At the r²SCAN level, LuBe₂CN in P3m1 shows a crystallographic density D_x of 7.67 g/cc, an energy above the convex hull of competing phases of 155 meV atom⁻¹ and a cohesive energy of 5.71 eV atom⁻¹.
According to GGA-PBE, Cs₂LiGdI₆ in Fm3̄m has a crystallographic density D_x of 4.42 g/cc, an energy above the convex hull of competing phases of 13 meV atom⁻¹ and a cohesive energy of 2.93 eV atom⁻¹.
According to r²SCAN+rVV10, TlPaS₃ in Pnma has a crystallographic density D_x of 6.50 g/cc, an energy above the convex hull of competing phases of -6 meV atom⁻¹ and a cohesive energy of 5.08 eV atom⁻¹.
At the r²SCAN level, LiTaNb₂N₄ in Pnnm shows a crystallographic density D_x of 8.79 g/cc, a cohesive energy of 6.57 eV atom⁻¹ and a Fermi-level density of states of 0.037 per eV per atom.
At the r²SCAN+rVV10 level, TlBiGeS₄ in P2₁/c shows a crystallographic density D_x of 5.72 g/cc, an energy above the convex hull of competing phases of -6 meV atom⁻¹ and a cohesive energy of 3.52 eV atom⁻¹.
At the r²SCAN level, TlCrF3 in Pm-3m shows a crystallographic density D_x of 7.08 g/cc, an energy above the convex hull of competing phases of 88 meV atom⁻¹, a cohesive energy of 4.04 eV atom⁻¹ and a Fermi-level density of states of 0.22 per eV per atom.
According to r²SCAN, Cs₃Cu₂O₃ in I4/mmm has a crystallographic density D_x of 4.69 g/cc, an energy above the convex hull of competing phases of 53 meV atom⁻¹, a cohesive energy of 3.37 eV atom⁻¹ and a Fermi-level density of states of 0.50 per eV per atom.
At the r²SCAN level, Yb₂O₃ in R3̄c shows a crystallographic density D_x of 9.51 g/cc, an energy above the convex hull of competing phases of 68 meV atom⁻¹ and a cohesive energy of 5.91 eV atom⁻¹. As measured, Yb2O3 (cubic, Ia-3) has a density of 9.2 g/cm³ (298 K).
At the GGA-PBE level, Li₆AlSi in R3̄m shows a crystallographic density D_x of 1.30 g/cc, a cohesive energy of 2.40 eV atom⁻¹ and a Fermi-level density of states of 0.24 per eV per atom.
At the r²SCAN level, SrPbMoO5 in C2/m shows a crystallographic density D_x of 5.73 g/cc, an energy above the convex hull of competing phases of 79 meV atom⁻¹ and a cohesive energy of 5.37 eV atom⁻¹.
At the r²SCAN level, Mg₂AlTaN₄ in P2/c shows a crystallographic density D_x of 6.57 g/cc, an energy above the convex hull of competing phases of 83 meV atom⁻¹ and a cohesive energy of 5.58 eV atom⁻¹.
At the r²SCAN+rVV10 level, BaThI₆ in P3̄1c shows a crystallographic density D_x of 4.83 g/cc, an energy above the convex hull of competing phases of 67 meV atom⁻¹ and a cohesive energy of 3.76 eV atom⁻¹.
According to r²SCAN, SrZn₂As₂ in P3̄m1 has a crystallographic density D_x of 5.47 g/cc, an energy above the convex hull of competing phases of -91 meV atom⁻¹ and a cohesive energy of 2.91 eV atom⁻¹.
At the r²SCAN level, Tl₃PS₄ in R3m shows a crystallographic density D_x of 6.08 g/cc and a cohesive energy of 3.18 eV atom⁻¹. As measured, Tl3PS4 (K3PS4 type, Pnma) has a density of 6.04 g/cm³ (X-ray density, X-ray diffraction).
According to r²SCAN, EuNb₃S₆ in P6₃22 has a crystallographic density D_x of 4.81 g/cc, an energy above the convex hull of competing phases of -36 meV atom⁻¹, a cohesive energy of 5.52 eV atom⁻¹ and a Fermi-level density of states of 0.51 per eV per atom.
According to r²SCAN, RbBrCl₂ in Pa3̄ has a crystallographic density D_x of 2.89 g/cc, an energy above the convex hull of competing phases of -64 meV atom⁻¹ and a cohesive energy of 2.40 eV atom⁻¹.
At the r²SCAN level, MgCuGa in Pnma shows a crystallographic density D_x of 5.51 g/cc, a cohesive energy of 3.00 eV atom⁻¹ and a Fermi-level density of states of 0.30 per eV per atom.
At the GGA-PBE level, Hf₂PdSi in Amm2 shows a crystallographic density D_x of 11.11 g/cc, an energy above the convex hull of competing phases of 104 meV atom⁻¹, a cohesive energy of 5.98 eV atom⁻¹ and a Fermi-level density of states of 0.83 per eV per atom.
According to r²SCAN+rVV10, BiPdO₃ in Cmcm has a crystallographic density D_x of 9.65 g/cc, an energy above the convex hull of competing phases of 122 meV atom⁻¹, a cohesive energy of 3.99 eV atom⁻¹ and a Fermi-level density of states of 0.28 per eV per atom.
According to r²SCAN, GdGaF6 in Fm-3m has a crystallographic density D_x of 4.10 g/cc, an energy above the convex hull of competing phases of 61 meV atom⁻¹ and a cohesive energy of 5.11 eV atom⁻¹.
At the r²SCAN level, ScZrSi₂ in Pmmn shows a crystallographic density D_x of 4.48 g/cc, an energy above the convex hull of competing phases of 12 meV atom⁻¹, a cohesive energy of 5.68 eV atom⁻¹ and a Fermi-level density of states of 0.44 per eV per atom.
According to r²SCAN, Na2ZrS3 in Imm2 has a crystallographic density D_x of 3.06 g/cc and a cohesive energy of 4.45 eV atom⁻¹.
At the r²SCAN+rVV10 level, Ag2Be3Te4 in P-4m2 shows a crystallographic density D_x of 6.07 g/cc, an energy above the convex hull of competing phases of 97 meV atom⁻¹ and a cohesive energy of 3.35 eV atom⁻¹.
According to r²SCAN+rVV10, VNS₄ in P1̄ has a crystallographic density D_x of 2.53 g/cc, an energy above the convex hull of competing phases of 23 meV atom⁻¹ and a cohesive energy of 4.21 eV atom⁻¹.